DFT results

According to LDA, PtRhMnTa (Pmmm, No. 47) (spins parallel) has a total magnetic moment per atom of 0.48 Bohr magnetons per atom.
According to HSE06, CrRuTlO$_6$ (P$\bar{3}$1c, No. 163) (remark: doubtful) has a total magnetic moment per atom of 0.11 Bohr magnetons per atom.
According to HSE12, InFe$_6$Sb (P4/mmm, No. 123) has a total magnetic moment per atom of 2.25 Bohr magnetons per atom.
According to HSE06+D3, C$_{16}$H$_{28}$CuN$_2$O$_2$ (C2/c, No. 15) (-0.75% biaxial strain in the (100) plane) has a total magnetic moment per atom of 0.02 Bohr magnetons per atom.
According to PBEsol, RuCo2Ni (Cm) (+4.5% biaxial strain in the (010) plane) has a total magnetic moment per atom of 0.97 Bohr magnetons per atom.
At the PBEsol level, Ni$_4$PtCo$_4$ (I4/mmm, No. 139) (-1.2% uniaxial strain along [100]) shows a total magnetic moment per atom of 1.05 Bohr magnetons per atom.
According to HSE06, Al$_3$FeZr$_2$ (P6$_3$/mmc, No. 194) (remark: not the ground state; doubtful) has a total magnetic moment per atom of 0.58 Bohr magnetons per atom.
According to PBEsol, Er₂CuO₄ (I4/mmm) has a total magnetic moment per atom of 0.87 Bohr magnetons per atom.
According to LDA+U, rubidium manganese trichloride (P4/mbm, No. 127) (spins up-up-down) has a total magnetic moment per atom of 0.33 Bohr magnetons per atom.
According to PBEsol+U, PrCsS$_2$ (R$\bar{3}$m, No. 166) (at 1 GPa) (remark: doubtful: the cell isn't fully relaxed) has a total magnetic moment per atom of 0.50 Bohr magnetons per atom.
Experimentally, unstrained Ni (Fm-3m) has a saturation moment per atom of 0.606 μB (extrapolated to 0 K). At the r2SCAN level, hcp nickel (-1.5% uniaxial strain along [0001]) shows a total magnetic moment per atom of 0.70 Bohr magnetons per atom.
According to PBEsol, Al$_6$In$_2$Mn (P$\bar{6}$2c, No. 190) has a total magnetic moment per atom of 0.30 Bohr magnetons per atom.